Calculated properties

| crystal | case | method | remark | result |
|---|---|---|---|---|
| lone nickel adatom on suspended monolayer graphene with a subnanometre pore of one missing C6 ring, its 6 rim atoms replaced by nitrogen | where it lands | r2SCAN+rVV10 | the spin state depends on the k-mesh | Hirshfeld atomic spin moment, Ni 1.06 Bohr magnetons; total magnetization 1.2 Bohr magnetons |
| single Ni atom on freestanding 1H-WS$_2$ monolayer with two adjacent S column vacancies (four S atoms missing) | at the transition state for passing through | r2SCAN+rVV10 | the spin state depends on the k-mesh | Hirshfeld atomic spin moment, Ni 0.06 Bohr magnetons; total magnetization 0 Bohr magnetons |
| single Ni atom on freestanding pristine monolayer SnS$_2$ in the 1T phase | where it lands | r2SCAN+rVV10 | - | Hirshfeld atomic spin moment, Ni 0.00 Bohr magnetons; total magnetization 0 Bohr magnetons; shortest Ni-Sn distance 2.36 angstrom |